DFT results

| Formula | Space group | Case | Method | Remark | Result |
|---|---|---|---|---|---|
| non-crystalline In-Zn oxide of metal composition In:Zn = 5:1 | - | In atom (bonded to 5 O; 3.26 Å from the defect) at interstitial H (charge -1; as H on metal; nearest metals In at 1.7 Å, In at 2.5 Å, In at 3.1 Å, In at 3.3 Å and In at 3.4 Å) | DFT-r2SCAN | not checked against measurements; a learned potential made the glass; usually not the lowest form at this charge; includes a lasting rearrangement of the glass; without the cell's charged background, about 0.2 eV higher per unit of positive charge; with the core hole its sign may differ | initial-state In 1s binding energy relative to the average for indium in the defect-free film 0.28 eV; ΔE_B(In 1s, initial state) with respect to the same site in the defect-free cell -0.13 eV |
| amorphous Zn2SiO4 with one added Ga atom | - | charge +3, mean over cells' lowest sites | DFT-r2SCAN | a learned potential made the glass | electrons lost by Ga according to Bader charge analysis 1.99 e; total spin magnetic moment 0.0 Bohr magnetons |
| F/ZrN(100) with 9.5 F atoms nm⁻² adsorbed on the originally clean surface | - | reaction F(g) → F(surface), 0.84 nm² cell | rev-vdW-DF2//r2SCAN+rVV10 | not checked against measurements; a rebuilt layer, which a real surface needn't reach | coverage-averaged reaction energy, 0 → this coverage -5.77 eV |
| amorphous Ga-Zn oxide (Ga:Zn = 1:1) | - | Zn atom (neighbours O at 1.86, 2.02, 2.16 and 2.18 Å; nearest metal Zn at 2.87 Å; 2.42 Å from the defect) at an O vacancy (charge +2; the missing O was bonded to 1 Ga and 2 Zn; nearest metals Zn at 1.9 Å, Ga at 2.4 Å, Zn at 2.4 Å, Ga at 2.7 Å and Zn at 2.8 Å) | LAK on r2SCAN geometries | such values missed their lab check; a learned potential made the glass; the sign means little, as η is near 1 | ⁶⁷Zn NQCC (C_Q) 39.5 MHz; electric field gradient asymmetry parameter 0.89 |
| TiN(001)/m-HfO2(010)/TiN(001) stack with 7.5 extra O atoms per nm² | - | Hf atom (bonded to 6 O at 1.94 to 2.23 Å; 2.9 Å from the defect's centre; 3.0 Å into the monoclinic HfO2(010) from the electrode's outer plane) at H on O's site (2.0 Å into the monoclinic HfO2(010) from the electrode's outer plane) in a stack | PBEsol ΔSCF on r2SCAN geometries | atoms' shifts narrowly missed their lab check; one small model of the interface; includes a wider rearrangement of the stack; atoms move off their sites; the oxide's binding energies are probably too high | offset of the solid's Fermi-referenced Hf 4f binding energy from the vacuum-referenced Hf 4f ionization energy of gaseous HfF4 -8.94 eV |
| hexagonal tantalum nitride | #189 | Zn-on-Ta substitution (Zn_{Ta}), the lowest of the inequivalent sites, rich limits set by the pure elements or spontaneous vacancies, ignoring other compounds | RPBE on r2SCAN geometries | not checked against measurements; may not be converged with the cell's size | Zn impurity formation energy in the Ta-rich limit, referenced to bulk Zn 2.91 eV; Zn impurity formation energy in the N-rich limit, referenced to bulk Zn 0.94 eV |
| the reaction Ru(Me-amd)2(CO)2* → Ru(Me-amd)(CO)2* + Me-amd* on Ru(0001) precovered with 4.4 C2H5 per nm² | - | 1.59 nm² cell, Me-amd: N,N'-dimethylacetamidinate | harmonic transition-state theory on RPBE//rev-vdW-DF2 | the layer rearranges into a higher form than its reference, and a lower one may exist; the search may have missed a lower arrangement of the layer; DFT didn't follow the whole path; may be too fast, as any rise to the separated fragments isn't counted; the reactant is unbound in this method, so this means little | log10 k_f(200 °C) in s⁻¹ 9.5; log10 k_f(300 °C) in s⁻¹ 10.2; log10 k_f(400 °C) in s⁻¹ 10.7 |
| otherwise hydrogen-covered silicon (110) face | - | band of the Si-H stretch of SiH bonded to three Si (one mode per cell) beside the reacting site before the step SiH3CH3(g) → SiH2CH3* + H* (at two bonded surface atoms (bare Si and bare Si)), 1.3 nm² cell | r2SCAN+rVV10 | not checked against measurements | IR intensity per cell with the field normal to the surface 7.8 km/mol |
| vacancy-compensated Y-doped Pca2₁ HfO2, Y on 6.25% of cation sites and vacancies on 1.56% of O sites | - | clamped to the polar phase's (111) plane at +2% biaxial strain, in its own lowest orientation, one quasi-random Hf30Y2O63 cell | HSE06 on r2SCAN+rVV10 geometries | not checked against measurements | E_HOMO − E_HOMO(polar Pca2_1 film), anion-aligned 0.00 eV; conduction-band offset relative to the polar Pca21 film (anion-aligned) 0.00 eV |
| interstitial oxygen close to the interface of o-HfO2(100) with amorphous SiO2 | - | 0.1 Å into the orthorhombic HfO2 from interface 1, bonded to 4 Hf at charge +1, bonded to 3 Hf at charge -2 | HISS | one site in one model; the defect moves or rebonds away from this site; its depth differs with its charge; the same calculation in HSE06 missed its lab check | effective Hubbard correlation energy U of the defect at charge 0 1.86 eV; effective Hubbard correlation energy U of the defect at charge -1 -1.73 eV |
| hydroxylated monoclinic HfO2(-111), with 2.3 terminal OH and 2.3 bridging OH per nm² | - | surface Hf atom (bonded to 6 O, and to I of the adsorbate; 1.8 Å below the adsorbate-free surface's top heavy atom; one of 2 alike) beside reacted SiI4 (split into I3Si (on Hf and O) and I (on Hf)), coverage 0.76 per nm² | r2SCAN ΔSCF on r2SCAN+rVV10 geometries | its lab check passed, but had no case like this; its calibration, in a metal, may not carry over; other products may be lower; less sure for a transition metal in a compound | Hf 4f7/2 binding energy (referenced to the vacuum level of the adsorbate-free surface, calibrated to one measured line) 21.31 eV |
| S in-diffusion at Al-terminated Al3Ti(110) | - | 1.4 S atoms/nm², from its most stable site on the surface to that 2.15 to 5 Å deep | RPBE on rescaled rev-vdW-DF2 geometries | not checked against measurements; the saddle leads to a state with a displaced host atom | overall energy barrier without zero-point correction 4.81 eV |